Simulation summary

We ran LAK on r2SCAN geometries on crystalline GaAs (F-43m) containing 6.25 Zr_Ga impurities per hundred Ga sites (1.4×10²¹ cm⁻³) (periodic dopants in charge state q = 0, undoped lattice parameters from r2SCAN, w/o SOC) (remark: not checked against measurements) and found that its centroid of the majority-spin Zr d resonance in the conduction band, measured from the valence band maximum is 2.47 eV, its minimum energy of the spin-majority Zr d level in the CB, measured from the valence band maximum is 2.17 eV, its E_top(majority-spin Zr d, CB) − E_VBM is 2.77 eV, its majority-spin CB Zr d level occupation is 0.0 % and its Zr site-projected fraction of the majority-channel Zr d-like CB states is 37 %.